First-principles data

Q: What does r²SCAN give for PbGe6Si (No. 156)?
A: The density of states within about 0.2 eV of the Fermi level is 0.113 states/eV per atom.

Task: estimate the r²SCAN result for Al4NP2As (Pm) (remark: without LO-TO splitting).
Answer: highest zone-center phonon frequency 623 cm⁻¹